{"compound": "CuV12Ge3", "space_group": "Pmmm", "system": "point defect Cu_V^0 (site 3 of 5), calculated in a cell of 32 atoms", "method": "HSE", "near-Fermi-level density of states (DOS, window half-width ≈ 0.4 eV) [states/eV per atom]": 0.810}
{"compound": "NiIrGe2Si2", "space_group": "R-3m", "system": "point defect Bi_Ge, 1-in-8 replacement", "method": "TM", "near-Fermi-level density of states (DOS, window half-width ≈ 0.4 eV) [states/eV per atom]": 0.311}
{"compound": "ω-tungsten diboride", "system": "point defect Mn_W, 1-in-16 replacement", "method": "r²SCAN", "near-Fermi-level density of states (DOS, window half-width ≈ 0.4 eV) [states/eV per atom]": 0.265}
{"compound": "GaTi2C MAX phase", "system": "point defect W_Ti, 1-in-16 replacement", "method": "r²SCAN-L", "near-Fermi-level density of states (DOS, window half-width ≈ 0.4 eV) [states/eV per atom]": 0.380}
{"compound": "In5Al", "space_group": "Cmmm", "method": "GGA-PBEsol", "remark": "doubtful", "near-Fermi-level density of states (DOS, window half-width ≈ 0.4 eV) [states/eV per atom]": 0.472}
{"compound": "Ga2PdRhTi2", "space_group": "P-6m2", "system": "point defect Rh_Ga^0 (next to 3 Pd, 2 Rh and 6 Ti), calculated in a cell of 36 atoms", "method": "r²SCAN", "near-Fermi-level density of states (DOS, window half-width ≈ 0.4 eV) [states/eV per atom]": 0.591}
{"compound": "Ni4AgCa", "space_group": "I-4m2", "method": "r²SCAN", "near-Fermi-level density of states (DOS, window half-width ≈ 0.4 eV) [states/eV per atom]": 1.008, "isotropic shear modulus μ (Hill approximation) [GPa]": 61.21, "E_Hill [GPa]": 159.1, "elastic stiffness coefficient c11 [GPa]": 217.4, "elastic stiffness coefficient c12 [GPa]": 82.72, "elastic stiffness coefficient c13 [GPa]": 96.71}
{"compound": "BiAgBa", "space_group": "P-6m2", "system": "point defect v_Ag^0, calculated in a cell of 24 atoms", "method": "r²SCAN", "near-Fermi-level density of states (DOS, window half-width ≈ 0.4 eV) [states/eV per atom]": 0.328}